- KCuCdS2 (space group Cmme): LDA maximum zone-centre vibrational frequency of the computational cell 418.3 cm^-1
- Sc2WB6 (space group P6/mmm): r²SCAN ρ$_{ph}$(300 K) in the ab plane 11.93 μΩ·cm, phonon-limited resistivity along the c axis at 300 K 15.17 μΩ·cm, total EPC strength λ 0.247, 300 K electron mean free path 25.02 nm
- LiLaS$_{2}$ (space group I4$_{1}$/amd): r²SCAN m$_{h}$* (harmonic average over directions) 1.004 mₑ
- ScTiNi4Al2 (space group P4/mmm): r2SCAN+rVV10 calculated bandgap 0.0 eV